Computed values

With r²SCAN, we obtain for Sc2YLi3Se6 [C2/m] an electron effective mass of 0.59 m_e. Calculations on Mn2NaKF6 [Cm] with r2SCAN+U yield an electron effective mass of 0.54 m_e. With r²SCAN, we obtain for Ca2CuP2O8 [P-1] an electron effective mass of 17.00 m_e. With r²SCAN, we obtain for Pb2OBrF [Cmme] an electron effective mass of 0.36 m_e. Calculations on GeBrF [P21/m] with r2SCAN+rVV10 yield an electron effective mass of 0.37 m_e. Calculations on CaMnTiP3O12 [Cc] with r2SCAN+U yield an electron effective mass of 1.30 m_e. Calculations on B2 strontium sulphide with r²SCAN yield an electron effective mass of 0.45 m_e. With r2SCAN+rVV10, we obtain for FeHgCl14 [C2] an electron effective mass of 18.00 m_e. Calculations on K3SiNO3F6 [P63/mmc] with r²SCAN yield an electron effective mass of 7.80 m_e. Calculations on CsK2F3 [P-3m1] with r²SCAN yield an electron effective mass of 0.51 m_e. Calculations on silver aluminum oxide [Pna21] with r²SCAN yield an electron effective mass of 0.39 m_e. Calculations on BiAuIn4Se8 [R3m] with r2SCAN+rVV10 yield an electron effective mass of 0.24 m_e. Calculations on Li8OBr3Cl3 [R-3m] with r²SCAN yield an electron effective mass of 0.54 m_e. Calculations on IrRbHCl6 [Pm] with r2SCAN+rVV10 yield an electron effective mass of 4.40 m_e. With r2SCAN+rVV10, we obtain for NpIn2TlBr6 [R3] an electron effective mass of 31.00 m_e. Calculations on Hf2ZnCaN4 [Cmcm] with r²SCAN yield an electron effective mass of 0.59 m_e. Calculations on NaScBr3 [P-1] with r2SCAN+rVV10 yield an electron effective mass of 14.00 m_e. Calculations on MnIrO6 [C2] with r2SCAN+rVV10 yield an electron effective mass of 2.80 m_e. Calculations on ZrCe2S5 [Pnma] with r²SCAN yield an electron effective mass of 1.30 m_e. With r2SCAN+rVV10, we obtain for C11H10BrN3O [P-1] an electron effective mass of 6.80 m_e. With r²SCAN, we obtain for LuAlO3 [Cmcm] an electron effective mass of 0.40 m_e. With r2SCAN+rVV10, we obtain for C11H13N2O2PS [P-1] an electron effective mass of 22.00 m_e. With r2SCAN+U+rVV10, we obtain for CoTlRbBr4 [P21/m] an electron effective mass of 10.00 m_e. Calculations on SmTl2RbBr6 [R3] with r2SCAN+rVV10 yield an electron effective mass of 2.10 m_e. With r2SCAN+rVV10, we obtain for PuAc2Na3Se6 [C2/m] an electron effective mass of 20.00 m_e. Calculations on SrBiVO5 [P-1] with r²SCAN yield an electron effective mass of 3.40 m_e. Calculations on Hg2SICl [C2/m] with r2SCAN+rVV10 yield an electron effective mass of 0.29 m_e. With r2SCAN+U, we obtain for Mn4Sr3RaO12 [P-6m2] an electron effective mass of 3.10 m_e. With r²SCAN, we obtain for Rb4LiPu3O12 [Fmm2] an electron effective mass of 4.50 m_e. With r2SCAN+U, we obtain for garnet-type Cr2Li3Na3F12 an electron effective mass of 22.00 m_e. Calculations on AgLaSrS3 [Pnma] with r²SCAN yield an electron effective mass of 1.40 m_e. With r2SCAN+rVV10, we obtain for Np2TlK3S6 [C2/m] an electron effective mass of 36.00 m_e.